DFT results

[transition-state theory on ωB97M-V//r2SCAN+rVV10] hydroxylated SiO2(101) in the α-cristobalite phase with 4.9 single (Q³) silanol sites per nm², reaction O-[C3H9Si]* + HfCl4 → O-HfCl3* + [C3H9Si]Cl at a full inhibitor layer of (dimethylamino)trimethylsilane (bound by SiMe3(NMe2) + H* → SiC3H9* + C2H7N; 2.5 per nm²), less one molecule per cell,, supercell area 1.63 nm², p_gas = 10 Pa (remark: not checked against measurements; with estimated vibrations): log10 of the rate constant of the reaction from the adsorbed state in s⁻¹ (250 °C) = -6.6
[r2SCAN+rVV10] a-MoO3 with 4.1 OH/nm² (Mo native oxide model), MoCl5 adsorbed on a full inhibitor layer of acetic acid (bound by AcOH + OH* → C2H3O2* + H2O; 4.1 per nm²), less one molecule per cell,, surface cell area 1.46 nm² (remark: one patch of a glass that a learned potential made; the reference layer relaxed to a lower form): shortest distance from the molecule's Mo to the surface's O = 2.06 Å, height of the precursor's Mo above the undisturbed layer's top heavy atom = 0.9 Å, net Bader charge of the adsorbed molecule = -0.03 e
[transition-state theory on HSE06-D3(BJ)//r2SCAN+rVV10] amorphous TiO2 with 4.1 OH per nm², reaction O-[C3H9Si]* + TiCl4 → O-TiCl3* + [C3H9Si]Cl at a full inhibitor layer of (dimethylamino)trimethylsilane (bound by SiMe3(NMe2) + H* → SiC3H9* + C2H7N; 3.4 per nm²), less one molecule per cell,, 1.46 nm² cell, gas at 10 Pa (remark: not checked against measurements; one patch of a glass that a learned potential made; with estimated vibrations): log10 of the net rate per site in s⁻¹, ignoring competing reactions (150 °C) = -2.7, log10 of the net rate per site in s⁻¹, ignoring competing reactions (250 °C) = -1.5, log10 of the net rate per site in s⁻¹, ignoring competing reactions (350 °C) = -1.4
[transition-state theory on optB88-vdW//r2SCAN+rVV10] bare (100) face of TiN, dicobalt hexacarbonyl tert-butylacetylene adsorbed on a full inhibitor layer of butanethiol (bound by BuSH → C4H9S* + ½ H2; 5.6 per nm²), surface cell area 1.78 nm² (remark: not checked against measurements; its electronic state is in doubt; the reference layer relaxed to a lower form; with estimated vibrations): log10 of the rate constant of molecular desorption in s⁻¹ (150 °C) = 10.7, log10 of the rate constant of molecular desorption in s⁻¹ (250 °C) = 12.3
[transition-state theory on r2SCAN+rVV10] clean Cu(111), dimethylbis(methylcyclopentadienyl)hafnium adsorbed on a full inhibitor layer of aniline (bound by aniline → C6H6N* + ½ H2; 5.4 per nm²), less one molecule per cell,, supercell area 1.48 nm², p_gas = 10 Pa (remark: not checked against measurements; with estimated vibrations): log10 of the equilibrium fractional coverage by the intact molecule, ignoring reactions (250 °C) = -8.8
[optB88-vdW//r2SCAN+rVV10] bare W(110), reaction Si(OH)(OtBu)3 → Si(OH)(OtBu)2* + OtBu* (Si(OH)(OtBu)3 = tris(tert-butoxy)(hydroxy)silane) at a full inhibitor layer of (dimethylamino)trimethylsilane (bound by SiMe3(NMe2) → SiC5H14N* + ½ H2; 2.0 per nm²), 1.48 nm² cell (remark: not checked against measurements; from a constrained structure, not a true saddle; the inhibitors move aside, over an unknown barrier): transition-state energy (relative to the separated reactants) = 6.05 eV, activation barrier (from the adsorbed state) = 7.17 eV, shift of the transition-state energy by the inhibitor (inhibited less uninhibited surface, each at its best site) = 7.60 eV
[r2SCAN+rVV10] clean Ru(0001), reaction HfCl4 → HfCl3* + Cl* at a full inhibitor layer of 1,3-diisopropylimidazol-2-ylidene (bound by IiPr → C9H15N2* + ½ H2; 1.9 per nm²), surface cell area 1.57 nm² (remark: an unconfirmed saddle; the inhibitors move aside, over an unknown barrier): Bader charge of the reacting Hf atom at the transition state = 1.99 e, Bader charge of the reacting Cl atom at the transition state = -0.58 e
[ωB97M-V//r2SCAN+rVV10] amorphous HfO2 surface bearing 6.7 OH groups per nm², reaction [C5HF6O2]* + HfCl4 → Cl* + [C5HF6O2]HfCl3* at a full inhibitor layer of hexafluoroacetylacetone (enol) (bound by Hhfac + OH* → C5HO2F6* + H2O; 2.5 per nm²), surface cell area 1.19 nm² (remark: not checked against measurements; in the adsorbed product the ligand only bridges to the surface; one patch of a glass that a learned potential made): reaction energy (from the separated reactants to the adsorbed products) = -1.19 eV
[transition-state theory on optB88-vdW//r2SCAN+rVV10] AlN(0001), with NH2 on three in four of the top Al atoms and NH3 on the rest, carrying the product of N-H* + MoO2(acac)2 → N-MoO(OH)(acac)2*, reaction MoO(OH)(acac)2* + H2 → MoHO(OH)(acac)* + Hacac, supercell area 1.00 nm², p_gas = 10 Pa (remark: not checked against measurements; an unconfirmed saddle; the adsorbed and transition states count from slightly different forms of the surface; the polar slab has an unscreened field; the precursor's own reaction is doubtful; the saddle covers only part of the step; with estimated vibrations): log10 of the net rate per site in s⁻¹, ignoring competing reactions (150 °C) = -7.3, log10 of the net rate per site in s⁻¹, ignoring competing reactions (250 °C) = -5.1, log10 of the net rate per site in s⁻¹, ignoring competing reactions (350 °C) = -3.7, log10 of the net rate per site in s⁻¹, ignoring competing reactions (450 °C) = -2.6